Simulation summary

crystal & case & functional & remark & result \\
\hline
Y at the bcc Mo Σ9 (114)[11̄0] symmetric tilt GB & solute on the most highly compressed Mo site, 0.84 nm² of boundary per solute atom & DFT (r2SCAN) & this method missed its lab check & segregation energy ΔE_seg from a bulk Mo substitutional site (negative if bound) 0.69 eV \\
argon segregated at the Mo(110)∥TiN(001) coincidence interface & substitutional solute on the Mo sublattice at 1.0 Å from the interfacial plane, 0.84 nm² per solute, 12:10 supercell matching, rotation 26.2°, in-plane strain in TiN of -1.9% and -4.1% & DFT (r2SCAN) & not checked against measurements; an idealized interface, with no sites tried inside the TiN & segregation energy ΔE_seg from a bulk Mo substitutional site (negative if bound) -3.05 eV \\
Ag at the coincidence interface of Mo(110) with β-Si3N4(0001) & most stable interstitial site, one solute atom per 1.05 nm², matched at 15:2 surface cells, rotated by 19.5°, Si3N4 strained by 3.6% and 1.5% & DFT (r2SCAN) & not checked against measurements; an idealized interface, with no sites tried inside the Si3N4 & segregation energy ΔE_seg from a bulk Mo substitutional site (negative if bound) -0.76 eV \\
Hf at the coincidence interface of Mo(110) with O-terminated α-quartz SiO2(0001) & one solute atom per 1.19 nm², matched at 17:6 surface cells, rotated by 4.7°, SiO2 strained by -0.9% and -4.3% & DFT (r2SCAN) & not checked against measurements; an idealized interface, with no sites tried inside the SiO2; the partner has distorted & minimum segregation energy over all sites, relative to a substitutional site in bulk Mo (negative if bound) -1.64 eV \\